{"formula": "free-standing (001) slab of tetragonal (P42/nmc) Hf0.5Zr0.5O2 with 6 cation layers", "case": "planes indexed in a 3.6 × 3.6 × 5.2 Å lattice, alternating hafnium and zirconium planes, oxygen adatoms bound as peroxide at 1 per 26 Å² on each face", "xc": "LDA on r2SCAN+rVV10 geometries", "remark": "not checked against measurements; the bare film is only metastable; it may have no barrier to the lower form; only metastable", "energy to add oxygen from O2 to the adsorbate-free film as peroxide, per added atom (negative if downhill) [eV]": -0.423}
{"formula": "a free-standing (010) film of 6 cation layers cut from polar orthorhombic (Pca21) ZrO2", "case": "polar axis c, with 2 × (O added as a peroxide) on each face per 27 Å² cell", "xc": "r2SCAN+rVV10", "remark": "not checked against measurements; the bare film is only metastable", "energy to add oxygen from O2 to the adsorbate-free film as peroxide, per added atom (negative if downhill) [eV]": 0.078, "IE shift vs. bare film (from bulk Ev, avg. of both faces) [eV]": 1.66}
{"formula": "substrate-free HfO2 film 6 cation layers thick, cut parallel to the (100) plane of the cubic Fm-3m crystal", "case": "with 1 adsorbed H2O per face in a 25 Å² surface unit cell", "xc": "one-shot HSE06 on r2SCAN+rVV10 orbitals and geometries", "remark": "the same calculation in r2SCAN+rVV10 missed its lab check; the film left that phase as it relaxed, and what it became depends on the search; the bare film was held to its symmetry", "binding energy per adsorbed H2O relative to the pristine film (negative for favorable binding) [eV]": -4.231}